ilmenite lithium niobate, -1.2% (0001) biaxial strain / DFT-PBE / computed band gap 3.73 eV [lab value: unstrained LiNbO3 (trigonal, R3c): band gap 4.0 eV]
AuInSb2 (space group P-4m2, No. 115), fixed InGaSb2 cell / HSE03 / computed band gap 0.00 eV
double perovskite Ba2ScNbO6 (space group Fm-3m) / DFT-HSE06 / computed band gap 4.23 eV
GaAl3PAs3 (space group Cm), +0.8% uniaxial strain along [010] / PBE0@PBE / computed band gap 2.73 eV